compound	space group	experiment	functional	result
Ti2ON2	P1	-	HSE	net spin moment 0.0 μB per atom
barium zinc fluoride	Cmc21	refractive index 1.49 (at 1060 nm, least principal value)	r2SCAN, of the electrons alone, at long wavelengths	linear birefringence 0.031; refractive index (RI) 1.559
B2FeMn2	P4/mbm	-	r2SCAN+DMFT at 600 K with a fixed double counting	relative change in resistivity for a tenfold reduction in the assumed scattering rate 16 %; paramagnetic DMFT electronic thermal conductivity at 600 K 16.0 W/(m·K)
Cu2Se3Si	Cc	-	strained cells' levels (r2SCAN, without spin-orbit coupling)	conduction-band deformation potential 6.5 eV
CuGaGe2Y2	Imm2	-	r²SCAN	net spin moment 0.0 μB per atom
hexagonal MnNiGe	P63/mmc	-	r²SCAN	1/α at 30.4 nm (TDDFT) 25.3 nm; 1/α at 58.4 nm (TDDFT) 11.3 nm; TD-DFT reflectivity R at λ = 30.4 nm 0.38 %; TD-DFT reflectivity R at λ = 58.4 nm 13.4 %
gugiaite (BeCa2O7Si2)	-	density 3.03 g/cm³ (gugiaite)	revTPSS	crystallographic density D_x 3.09 g/cm^3
Hf5Ru3	P4/mmm	-	r²SCAN	crystallographic density D_x 13.84 g/cm^3; E_compound − E_competing phases 44 meV per atom; E_coh per atom 7.00 eV per atom; electronic DOS g(E_F) 0.607 per eV per atom
Ba2Zr3S8	C2/m	-	HSE	theoretical direct gap E_g^dir 2.55 eV
GeLi2PbS4	I-42m	-	r²SCAN	K_0 41 GPa
BCaGaO4	Ccc2	-	TASK	theoretical TASK lowest direct band gap minus fundamental band gap 0.08 eV
Cu2GeS3TeZn	P1	-	r²SCAN	high-frequency dielectric constant 9.80; lowest optical phonon frequency at Γ 70 1/cm; highest Γ-point phonon frequency including LO–TO splitting 363 1/cm; largest principal static dielectric constant 12.7